DFT results

[DFT-r2SCAN] Y2Ru5AlSi2 [P4/mbm]: imaginary dielectric function ε2 (interband only) at 0.5 eV = 53, imaginary dielectric function ε2 (interband only) at 0.75 eV = 22, imaginary dielectric function ε2 (interband only) at 1 eV = 19, imaginary dielectric function ε2 (interband only) at 1.25 eV = 14, imaginary dielectric function ε2 (interband only) at 1.5 eV = 14, imaginary dielectric function ε2 (interband only) at 2 eV = 13
[DFT-r2SCAN] Nb2Ni3B2 [Cmmm]: imaginary dielectric function ε2 (interband only) at 3 eV = 19, imaginary dielectric function ε2 (interband only) at 5 eV = 8.7
[DFT-r2SCAN] Ni2MnSi [Fm-3m]: imaginary dielectric function ε2 (interband only) at 0.5 eV = 15, imaginary dielectric function ε2 (interband only) at 0.75 eV = 10, imaginary dielectric function ε2 (interband only) at 1 eV = 11, imaginary dielectric function ε2 (interband only) at 1.25 eV = 8.2, imaginary dielectric function ε2 (interband only) at 1.5 eV = 6.6, imaginary dielectric function ε2 (interband only) at 2 eV = 8.3
[DFT-r2SCAN] CaLaAuSi3 [Fmmm]: imaginary dielectric function ε2 (interband only) at 3 eV = 14, imaginary dielectric function ε2 (interband only) at 5 eV = 7.4
[DFT-r2SCAN] BaOs2Si2 [Fddd]: imaginary dielectric function ε2 (interband only) at 3 eV = 12, imaginary dielectric function ε2 (interband only) at 5 eV = 7.6
[DFT-r2SCAN] PdAl2 [I4/mmm]: imaginary dielectric function ε2 (interband only) at 3 eV = 18, imaginary dielectric function ε2 (interband only) at 5 eV = 8.0
[DFT-r2SCAN] Sr2Ni3RhSn4 [P-4m2]: imaginary dielectric function ε2 (interband only) at 0.5 eV = 64, imaginary dielectric function ε2 (interband only) at 0.75 eV = 54, imaginary dielectric function ε2 (interband only) at 1 eV = 33, imaginary dielectric function ε2 (interband only) at 1.25 eV = 23, imaginary dielectric function ε2 (interband only) at 1.5 eV = 19, imaginary dielectric function ε2 (interband only) at 2 eV = 11
[DFT-r2SCAN] Ba2Ag2Zn [C2/m]: imaginary dielectric function ε2 (interband only) at 0.5 eV = 74, imaginary dielectric function ε2 (interband only) at 0.75 eV = 51, imaginary dielectric function ε2 (interband only) at 1 eV = 35, imaginary dielectric function ε2 (interband only) at 1.25 eV = 22, imaginary dielectric function ε2 (interband only) at 1.5 eV = 19, imaginary dielectric function ε2 (interband only) at 2 eV = 10
[DFT-r2SCAN] Y6Al2C [Fm-3m]: imaginary dielectric function ε2 (interband only) at 3 eV = 8.9, imaginary dielectric function ε2 (interband only) at 5 eV = 7.1
[r2SCAN+rVV10] Sr3ZnO [Pm-3m]: imaginary dielectric function ε2 (interband only) at 0.5 eV = 40, imaginary dielectric function ε2 (interband only) at 0.75 eV = 18, imaginary dielectric function ε2 (interband only) at 1 eV = 10, imaginary dielectric function ε2 (interband only) at 1.25 eV = 5.3, imaginary dielectric function ε2 (interband only) at 1.5 eV = 4.9, imaginary dielectric function ε2 (interband only) at 2 eV = 7.1
[DFT-r2SCAN] NiZr2S4 [Fd-3m]: imaginary dielectric function ε2 (interband only) at 0.5 eV = 23, imaginary dielectric function ε2 (interband only) at 0.75 eV = 22, imaginary dielectric function ε2 (interband only) at 1 eV = 31, imaginary dielectric function ε2 (interband only) at 1.25 eV = 26, imaginary dielectric function ε2 (interband only) at 1.5 eV = 17, imaginary dielectric function ε2 (interband only) at 2 eV = 6.8
[DFT-r2SCAN] Ho5Ni2Sb [I4/mcm]: imaginary dielectric function ε2 (interband only) at 0.5 eV = 69, imaginary dielectric function ε2 (interband only) at 0.75 eV = 49, imaginary dielectric function ε2 (interband only) at 1 eV = 34, imaginary dielectric function ε2 (interband only) at 1.25 eV = 27, imaginary dielectric function ε2 (interband only) at 1.5 eV = 23, imaginary dielectric function ε2 (interband only) at 2 eV = 17
[DFT-r2SCAN] Mg3AgGa2 [P4/mmm]: imaginary dielectric function ε2 (interband only) at 3 eV = 11, imaginary dielectric function ε2 (interband only) at 5 eV = 2.2
[DFT-r2SCAN] Mg2NiSi2 [C2/m]: imaginary dielectric function ε2 (interband only) at 0.5 eV = 42, imaginary dielectric function ε2 (interband only) at 0.75 eV = 31, imaginary dielectric function ε2 (interband only) at 1 eV = 19, imaginary dielectric function ε2 (interband only) at 1.25 eV = 17, imaginary dielectric function ε2 (interband only) at 1.5 eV = 14, imaginary dielectric function ε2 (interband only) at 2 eV = 15
[DFT-r2SCAN] Ag5ZnGa6 [C2/m]: imaginary dielectric function ε2 (interband only) at 0.5 eV = 130, imaginary dielectric function ε2 (interband only) at 0.75 eV = 58, imaginary dielectric function ε2 (interband only) at 1 eV = 33, imaginary dielectric function ε2 (interband only) at 1.25 eV = 25, imaginary dielectric function ε2 (interband only) at 1.5 eV = 22, imaginary dielectric function ε2 (interband only) at 2 eV = 16
[DFT-r2SCAN] BaAg2As2 [I4/mmm]: imaginary dielectric function ε2 (interband only) at 3 eV = 11, imaginary dielectric function ε2 (interband only) at 5 eV = 8.6
[DFT-r2SCAN] YRh4P2 [P4_2/mnm]: imaginary dielectric function ε2 (interband only) at 0.5 eV = 55, imaginary dielectric function ε2 (interband only) at 0.75 eV = 38, imaginary dielectric function ε2 (interband only) at 1 eV = 34, imaginary dielectric function ε2 (interband only) at 1.25 eV = 34, imaginary dielectric function ε2 (interband only) at 1.5 eV = 35, imaginary dielectric function ε2 (interband only) at 2 eV = 27
[DFT-r2SCAN] Zr5Ga3S [P6_3/mcm]: imaginary dielectric function ε2 (interband only) at 0.5 eV = 55, imaginary dielectric function ε2 (interband only) at 0.75 eV = 32, imaginary dielectric function ε2 (interband only) at 1 eV = 25, imaginary dielectric function ε2 (interband only) at 1.25 eV = 25, imaginary dielectric function ε2 (interband only) at 1.5 eV = 25, imaginary dielectric function ε2 (interband only) at 2 eV = 20
[DFT-r2SCAN] Co3Pd [I4/mmm]: imaginary dielectric function ε2 (interband only) at 0.5 eV = 69, imaginary dielectric function ε2 (interband only) at 0.75 eV = 42, imaginary dielectric function ε2 (interband only) at 1 eV = 38, imaginary dielectric function ε2 (interband only) at 1.25 eV = 29, imaginary dielectric function ε2 (interband only) at 1.5 eV = 23, imaginary dielectric function ε2 (interband only) at 2 eV = 22
[DFT-r2SCAN] Zr4CoAl [I422]: imaginary dielectric function ε2 (interband only) at 3 eV = 11, imaginary dielectric function ε2 (interband only) at 5 eV = 9.2
[DFT-r2SCAN] Pt3Ge2Si2 [C2/m]: imaginary dielectric function ε2 (interband only) at 3 eV = 13, imaginary dielectric function ε2 (interband only) at 5 eV = 8.7
[DFT-r2SCAN] FePd3 [R-3m]: imaginary dielectric function ε2 (interband only) at 3 eV = 13, imaginary dielectric function ε2 (interband only) at 5 eV = 5.4
[DFT-r2SCAN] ZrPd5Al4 [P4/mmm]: imaginary dielectric function ε2 (interband only) at 3 eV = 6.3, imaginary dielectric function ε2 (interband only) at 5 eV = 7.4
[DFT-r2SCAN] Sr2LaCu6 [P6/mmm]: imaginary dielectric function ε2 (interband only) at 3 eV = 8.6, imaginary dielectric function ε2 (interband only) at 5 eV = 3.2
[DFT-r2SCAN] TmPtSn [P-62m]: imaginary dielectric function ε2 (interband only) at 0.5 eV = 8.4, imaginary dielectric function ε2 (interband only) at 0.75 eV = 6.9, imaginary dielectric function ε2 (interband only) at 1 eV = 13, imaginary dielectric function ε2 (interband only) at 1.25 eV = 22, imaginary dielectric function ε2 (interband only) at 1.5 eV = 30, imaginary dielectric function ε2 (interband only) at 2 eV = 22
[r2SCAN+rVV10] Y8SiTe3Se3 [R-3m]: imaginary dielectric function ε2 (interband only) at 3 eV = 5.6, imaginary dielectric function ε2 (interband only) at 5 eV = 6.4
[DFT-r2SCAN] Mg2Ag5Zn5 [C2/m]: imaginary dielectric function ε2 (interband only) at 3 eV = 9.0, imaginary dielectric function ε2 (interband only) at 5 eV = 2.5
[DFT-r2SCAN] Ni7ZnAs2 [I4/mmm]: imaginary dielectric function ε2 (interband only) at 3 eV = 10, imaginary dielectric function ε2 (interband only) at 5 eV = 5.4
[DFT-r2SCAN] TiCu5Sn2 [P4/mmm]: imaginary dielectric function ε2 (interband only) at 3 eV = 15, imaginary dielectric function ε2 (interband only) at 5 eV = 8.1
[DFT-r2SCAN] SrAu2In5 [Immm]: imaginary dielectric function ε2 (interband only) at 3 eV = 12, imaginary dielectric function ε2 (interband only) at 5 eV = 2.7
[DFT-r2SCAN] BaLa2Ga6 [P6/mmm]: imaginary dielectric function ε2 (interband only) at 3 eV = 13, imaginary dielectric function ε2 (interband only) at 5 eV = 8.0
[DFT-r2SCAN] BaAuZn3 [I4mm]: imaginary dielectric function ε2 (interband only) at 0.5 eV = 67, imaginary dielectric function ε2 (interband only) at 0.75 eV = 53, imaginary dielectric function ε2 (interband only) at 1 eV = 47, imaginary dielectric function ε2 (interband only) at 1.25 eV = 32, imaginary dielectric function ε2 (interband only) at 1.5 eV = 24, imaginary dielectric function ε2 (interband only) at 2 eV = 19